Calculated properties

## orthorhombic SrPrAl$_{3}$O$_{7}$ [Cmm2]
r²SCAN results
B$_{0}$: 120 GPa

## tetragonal Mg$_{2}$Cd$_{2}$Te$_{3}$Se [P$\bar{4}$m2]
r2SCAN+rVV10 results
B$_{0}$: 43 GPa

## monoclinic Na$_{2}$HfTe$_{3}$ [C2/m]
r²SCAN results
B$_{0}$: 29 GPa

## orthorhombic YGe$_{3}$ [Cmcm]
r²SCAN results
B$_{0}$: 81 GPa